[DD-PBE0 on HSE06 geometries] monoclinic ZrO2 (space group No. 14), Sc–Ge defect pair (Sc_Zr–Ge_Zr), charge 0, spin 1/2, about C1 symmetry, nucleus: O with 3 Zr at 2.11 to 2.17 Å and 1 O at 2.16 Å, 2.16 Å from the atom with the most spin (remark: a lower, rearranged state exists): isotropic part of the ¹⁷O hyperfine tensor = -64.6 MHz, anisotropic ¹⁷O hyperfine coupling constant b (A∥ = a + 2b) = -69.4 MHz, ¹⁷O quadrupole coupling constant = -5.91 MHz, atomic spin population (Voronoi partitioning) = 0.423 electrons
[r2SCAN+rVV10] hydroxylated α-cristobalite SiO2(101) (single silanols, 4.9 OH/nm²), band of the torsion of OH bonded to Si (2 modes per cell) at the reacting site before the step Zr-O-H* + HfCl4 → Zr-O-HfCl3* + HCl (earlier: ZrCl4 binds at O-H and loses Cl as HCl, then H2O replaces the grafted group's Cl with OH, releasing HCl (three times)), 1.6 nm² cell (remark: not checked against measurements): infrared intensity per cell for polarization perpendicular to the surface = 16 km/mol
[PBEsol on HSE06 geometries] diamond-cubic Ge (space group Fd-3m), Sb on Ge's site next to a vacancy of Ge, at the measured lattice, charge 0, spin 1/2, about Cs symmetry, nucleus: Ge with 3 Ge at 2.47 Å, with the most spin (remark: another electronic state than HSE06's): atomic spin population (Voronoi partitioning) = 0.019 electrons
[r2SCAN-D4/SMD//B3LYP-D4] F⁻ attack on a Ge(OGeH3)2(OH)-OGeH3 cluster representing GeO2 with Ge–O bond rupture in aqueous medium, 3 further explicit waters, etchant at 1 mol/L, associative path (remark: this method missed its lab check): Gibbs free energy of activation ΔG‡ at 25 °C for the greatest climb from the reactants or any previously reached minimum = 62.7 kJ mol⁻¹, common logarithm of the transition-state theory (TST) rate per bond per second in 1 molar etchant at 25 °C = 1.8